Benchmark for ScPtSn (P-62m)

Lattice constant a: calculated: r²SCAN 7.403 Å | experiment: 7.41 Å (Fe2P type)
Lattice constant c: calculated: r²SCAN 3.715 Å | experiment: 3.62 Å (Fe2P type)